- tetragonal NbSbO5 (P4/nmm), on the lattice of NbVO5: PET-MAD-S 1.6 (machine-learned potential) incompressibility 101 GPa